DFT results

Compound, Symmetry, Case, Functional, Calculated band gap [eV], measured
LiTaIrIn, F-43m, on the lattice of LiTaIrAl, HSE, 1.6, -
Ba2Ir2Zn, Immm, -, GGA-PBEsol, 0.0, -
CsKCa2As2, P4mm, on the lattice of CsKCa2P2, DD-r2SCANH, 2.6, -
TaNbTiN3, Amm2, -, HSE, 0.0, -
LaCu2Ge2, I4/mmm, -, HSE, 0.0, -
WMoN, P4/nmm, on the lattice of VMoN, HSE, 0.0, -
ZrIrCoAl, F-43m, +2.4% biaxial strain in the (001) plane, GGA-PBEsol, 0.0, -
scheelite-type LuVO4, -, at 10 GPa, rev-vdW-DF2, 2.5, LuVO4 (I41/amd) at ambient pressure: band gap = 3.8 eV (single crystal)
Na2SrPbI6, R3, -, optB86b-vdW, 3.3, -
CaCd2As2, P-3m1, -, WC, 0.2, -
CuPb2As3, Cc, -, HSE, 0.0, -
Zr4PdZn, P4/mmm, -, HSE, 0.0, -
Li3Sr3P2Sb, P-62m, -, HSE, 1.8, -
CsRbNa2Ti2O6, Amm2, -, r²SCAN, 4.0, -
Ca4H6BrCl, C2/m, -, HSE, 2.6, -
Nb2MoW, Ama2, -, HSE, 0.0, -
Sc2SiGeSe6, R3, -4.5% biaxial strain in the (0001) plane, PBE0, 2.2, -
CsLiGeF6, P312, +3% biaxial strain in the (0001) plane, HISS, 9.6, -
Ba3Mg2Cu2Bi4, P-3m1, -, TASK, 0.4, -
CaV2O6, C2/m, -, evGW0@r2SCAN, 5.8, -
AgAs, P-3m1, -, LDA, 0.0, -
TaRu5Si4, P4/mmm, at 8 GPa, HSEsol, 0.0, -
LuAl, Pm-3m, -, rSCAN, 0.0, -
TiV3Mo2C3, P3m1, -, r²SCAN, 0.0, -